At the rev-vdW-DF2 level, ligand elimination from Mo((CH₃)₃CN)2Cl₂* to Mo((CH₃)₃CN)Cl₂* + (CH₃)₃CN* on the H-covered (11.4 per nm²) (110) face of molybdenum (lateral cell area: 1.75 nm²) shows a Mo-N distance in the transition state (breaking bond) of 3.00 Å, a magnitude of the transition state's imaginary frequency (rigid slab) of 65 cm-1, a net Bader charge on the adsorbate in the transition state of -1.94 e and a zero-point correction to the forward barrier of -0.01 eV.

According to HSE06 on r2SCAN geometries, an O atom (bonded to 3 In and 1 Zn; 2.82 Å from the defect) at an O vacancy with one H 4.1 Å away (charge +1; as H on metal; the missing O was bonded to 4 In; the metals nearest to the vacant site are In at 2.2 Å, In at 2.3 Å, In at 2.5 Å, In at 2.7 Å and Zn at 2.9 Å) in In-Zn-O in the amorphous phase (In:Zn at. ratio 5:1) (remark: such values missed their lab check; a learned potential made the glass; the sign means little, as η is near 1) has a quadrupole coupling C_Q of ¹⁷O of -2.04 MHz.

At the level of a mean-field microkinetic model on rev-vdW-DF2 (worse than guessing on published processes), Ni₂Al₃-on-Ni₂Al₃(101̄1) thermal ALD (Al-terminated starting surface, Ni(CO)₄ pulse, then Al(CH₃)₃ pulse, then H₂ pulse) (doses: 10 Pa for 2 s then 100 Pa for 10 s then 100 Pa for 10 s, with 5 s purges) (remark: this model missed its lab check; growth from the precursor alone may be false; the model has no sink for the precursor's carbon, so any that stays limits growth; saturation is unsure, as dense layers rebuild the surface; no growth of Ni2Al3, with solid C favoured; that may be false, as this functional puts deposition too far uphill; the precursor alone deposits more if its residues can form a compound) shows a net Al growth per cycle (300 °C) of 0.00 atoms/nm² and a net Ni growth per cycle (300 °C) of 0.00 atoms/nm².

At the HISS level, Mn substituting for Ti (MnTi) in tetragonal SrTiO₃ (overall spin moment 4 μB when the defect charge is -1, 5 μB when it is -2) (remark: depends on the cell's size; may include a distortion of the host itself; this method missed its lab check) shows a transition level above valence band (-1/-2) of 3.03 eV and a transition level below conduction band (-1/-2) of 1.02 eV.

According to r2SCAN ΔSCF on r2SCAN+rVV10 geometries, a Si atom (bonded to 3 H and Si; 2.7 Å above the adsorbate-free surface's top heavy atom) of intact adsorbed Si2H6 on fluorinated m-HfO₂(001) with 7.6 bridging F/nm² (surface concentration Γ = 0.95 nm⁻²) (remark: its lab check passed, but had no case like this; one of several forms of this termination; the surface is metastable, as it has a lower form) has a core-level Si 2p3/2 binding energy (from the vacuum level of the adsorbate-free surface, calibrated to one measured line) of 106.03 eV.

According to r2SCAN+rVV10//rev-vdW-DF2, the reaction Si3H8* → SiH3SiH2SiH2* + H* on Si-terminated MnP-type RhSi(011) (axes b < a < c) precovered with 4.4 PF3 per nm² (1.58 nm² cell) (remark: the same calculation in rev-vdW-DF2 missed its lab check on clean surfaces' barriers; the saddle has no imaginary mode on a rigid slab; the top lies below the separated reactants or products) has a reverse activation barrier from the separately adsorbed products of 0.65 eV.

At the r2SCAN+rVV10 level, the reaction O-Ga(NMe2)2* + H → O-Ga(NMe2)* + HNMe2 (ligand's removal by a hydrogen atom; following O-H* + Ga(NMe2)3 → O-Ga(NMe2)2* + HNMe2; the grafted Ga is bonded to one O and one OH of the surface) on hydroxylated α-cristobalite SiO₂(101) with 4.9 single silanols per nm² (lateral cell area of 1.63 nm²) (remark: the saddle may be that of another motion) shows a H-N distance at the transition state (a bond that the reaction forms) of 2.62 Å, a Ga-N distance at the transition state (a bond that the reaction breaks) of 1.88 Å and a lower bound on the transition state's imaginary frequency of 214 cm-1.

According to binary-encounter-Bethe (BEB) theory on G0W0 levels//ωB97X-D3(BJ), gaseous Sn(NMe2) (name: (dimethylamido)tin) (remark: not checked against measurements) has an electron energy at the peak of the ionization cross section of 62 eV.

At the DFT-r2SCAN level, an In atom (bonded to 5 O and 1 H; to 6 O without the defect; 2.26 Å from the defect) at an O vacancy with one H 2.1 Å away (charge -1; as H on metal; the missing O was bonded to 2 Ga and 1 Zn; the metals nearest to the vacant site are Ga at 1.6 Å, Zn at 1.9 Å, Ga at 1.9 Å, Ga at 2.7 Å and Zn at 3.4 Å) in a-InGaZnO (In:Ga:Zn = 2:1:1) (remark: not checked against measurements; a learned potential made the glass; it may ionize in a larger cell; metals trap two of the electrons, and in HSE06 such forms are almost never as stable as charge +1; without the cell's charged background, about 0.2 eV higher per unit of positive charge; with the core hole its sign may differ) shows an initial-state In 1s binding-energy shift (relative to its element's mean in the defect-free film) of 0.44 eV and an initial-state In 1s binding-energy shift (relative to the same atom without the defect) of 0.19 eV.

At the r2SCAN+rVV10 level, the band of the bend of NH bonded to three Al (the lower in wavenumber of 2 such; one mode per cell) at the reacting site before the step O-H* + HfCl4 → O-HfCl3* + HCl on AlN(101̄0) with all Al on-top sites singly occupied by OH and all N on-top sites by H (A_cell = 0.9 nm²) shows a harmonic wavenumber of 945 cm-1.

According to PBEsol on rescaled r2SCAN geometries, the Mn-Si pair (Mn on Cu's site and Si on Cu's site) in Cu in Fm-3m (108-site supercell, 2.60 Å apart, on lattice sites 2.53 Å apart, sharing 4 host neighbours) (remark: the same calculation in r2SCAN missed its lab check on indium's pairs in Cu and Ag) has a binding energy (positive if they attract) of 0.048 eV.

At the optB86b-vdW on r2SCAN geometries level, Ir substituting for Co (IrCo) in cubic CoSi₂ in Fm3̄m (chemical potentials bounded by the elemental phases or spontaneous vacancy formation, competing compounds not considered) (remark: not checked against measurements) shows a solution energy (Co-rich, Ir from bulk Ir) of 0.21 eV and a solution energy (Si-rich, Ir from bulk Ir) of -1.14 eV.

According to DFT-r2SCAN, interfacial Ar at coincident Cu(111)/Ru(0001) (one solute atom per 0.72 nm², with Ru strained -2.7% and -2.7% to fit a 13:12 surface-cell match at 16.1° rotation) (remark: not checked against measurements; an idealized interface, with no sites tried inside the Ru; the conductor would break within itself first) has a free-surface segregation energy from a substitutional site in bulk Cu (negative if bound) (solute on the Cu fracture surface) of -6.03 eV.

According to rev-vdW-DF2//r2SCAN+rVV10, the reaction O-In(NMe2)2* + H2O → O-In(NMe2)(OH)* + HNMe2 (co-reactant's ligand exchange; following O-H* + In(NMe2)3 → O-In(NMe2)2* + HNMe2; the grafted In is bonded to one O and two OH of the surface) on hydroxylated β-Ga₂O₃(010) with 5.8 terminal and 5.8 bridging OH/nm² (lateral cell area of 1.37 nm²) (remark: r2SCAN+rVV10 missed its lab check on barriers; a barrierless path may exist; a higher saddle may lie on the way; the saddle covers only a later part of the step; the saddle covers only part of the step) has a reverse barrier (from the adsorbed products) of 0.01 eV.

According to rev-vdW-DF2, an ordered monolayer of the silanetriol C4H12O3Si (O-H* + R-Si(OH)3 → O-Si(OH)2R* + H2O, R = butyl) on 4H-SiC(0001) surface with 1 ML OH (one per outermost Si atom) (molecular coverage 4.07 nm⁻², 1 per periodic cell) (remark: not checked against measurements; on the hexagonally stacked one of this polytype's two terraces; the silanes aren't cross-linked) has a reaction energy per molecule (from the uncoated surface and the gas, negative if favourable) of -0.63 eV and a reaction energy per area (from the uncoated surface and the gas, negative if favourable) of -2.6 eV/nm².

According to DD-PBE0 on HSE06 geometries, vanadium substituting for Si in β-Si₃N₄ in P6₃/m (charge 0, spin 1/2, about Cs symmetry, nucleus: V with 4 N at 1.84 to 1.87 Å, part of the defect and with the most spin) has a net spin on the atom (in its Voronoi cell) of 0.972 electrons.

According to r2SCAN+rVV10, tetragonal (P42/nmc) ZrO2 with Ge on 6.25% of the cation sites and Ce on 6.25% of the cation sites (stress-free, one quasi-random Zr28Ge2Ce2O64 cell) (remark: this method missed its lab check) has a mean static permittivity (at fixed strain) of 31.6, a lowest principal static permittivity (at fixed strain) of 29.5, a middle principal static permittivity (at fixed strain) of 29.7 and a highest principal static permittivity (at fixed strain) of 35.5.

According to PBEsol on r2SCAN geometries, In dissolved in orthorhombic TiSi₂ in Cmcm (chemical potentials bounded by the elemental phases or spontaneous vacancy formation, competing compounds not considered) (remark: not checked against measurements; a lower, disordered structure isn't counted; this route is in doubt) has an equilibrium activation energy of diffusion as an interstitial, from its most stable site (Ti-rich) of 7.48 eV and an equilibrium activation energy of diffusion as an interstitial, from its most stable site (Si-rich) of 6.47 eV.

At the RPBE on rescaled rev-vdW-DF2 geometries level, diffusion of F toward the bulk at the stepped Rh(211) surface (fluorine coverage 1.4 nm⁻², from the most favorable site on the surface to the most favorable one at most 2.15 Å beneath it) (remark: not checked against measurements; the saddle leads to a state with a displaced host atom) shows an overall barrier (without zero-point energy) of 4.26 eV.

According to r2SCAN on r2SCAN+rVV10 geometries, intact adsorbed Pt(MeCp)Me3 on clean GaAs(110) (surface concentration Γ = 0.74 nm⁻²) (remark: partly dissociated, with a bond stretched by over 18%) has a shift of the vacuum level by the adsorbate (relative to the adsorbate-free surface) of -0.58 eV.

According to HSE06 on r2SCAN geometries, a Zn atom (bonded to 4 O; 2.81 Å from the defect) at interstitial H (charge +1; as a hydroxyl; nearest metals Ga at 2.4 Å, Ga at 2.5 Å, Zn at 2.8 Å, Zn at 2.8 Å and Ga at 3.0 Å) in Ga-Zn-O in the amorphous phase (Ga:Zn at. ratio 1:1) (remark: such values missed their lab check; a learned potential made the glass) has a quadrupole coupling C_Q of ⁶⁷Zn of 18.2 MHz.

At the optB88-vdW//rev-vdW-DF2 level, atomic N adsorbed on Ru(0001) precovered with 1.3 dmpd per nm² (1.59 nm² cell, dmpd: 2,4-dimethylpentadienyl) (remark: the same calculation in rev-vdW-DF2 missed its lab check on clean surfaces) shows a formation energy (against NH3(g) and H2(g)) of -0.41 eV.

According to r2SCAN+rVV10, a shorted FeCAP made of (001)-oriented Pca21 ZrO₂ and W(110) electrodes (8 cation planes thick, bcc W strained to fit the film, abrupt single-domain model, polarization counted from cubic fluorite, with 1 O removed for each outermost cation at its top interface, polarized toward the top interface, planes counted from the interface that the polarization points away from) (remark: not checked against measurements) has a mean cation Bader charge in cation plane 1 of 2.43 e, a mean cation Bader charge in cation plane 2 of 2.68 e, a mean cation Bader charge in cation plane 3 of 2.68 e, a mean cation Bader charge in cation plane 4 of 2.68 e, a mean cation Bader charge in cation plane 5 of 2.68 e and a mean cation Bader charge in cation plane 6 of 2.68 e.

At the ωB97X-D3(BJ) level, the gas-phase silylation SiBr4 + SiHCl3 → SiBr3SiCl3 + HBr shows a Si-Br distance (reacting bond in the first reactant) of 2.18 Å, a Si-Br Mayer bond order (reacting bond in the first reactant) of 1.26, a Hirshfeld charge on the Si in the first reactant of 0.25 e, a H-Si distance (reacting bond in the second reactant) of 1.47 Å and a H-Si Mayer bond order (reacting bond in the second reactant) of 0.94.